Simulation summary

RbKMgH$_{4}$ (space group I4mm, No. 107), (100) face, 10.1 Å film by LDA → ionisation energy 3.39 eV